Simulation summary

a shorted capacitor of polar (Pca21) Hf0.5Zr0.5O2 (111) between Ir(111) electrodes, 6 cation planes thick, ordered alloy, fcc Ir strained to fit the film, abrupt single-domain model, polarization counted from cubic fluorite, with 1/2 H added for each outermost cation at its top interface, polarized toward the top interface by RPBE on r²SCAN+rVV10 geometries (remark: not checked against measurements; includes any change in the interface's reconstruction) → energy change from the stoichiometric interface, relative to H$_{2}$ at 0 K, uncorrected -0.15 eV per H added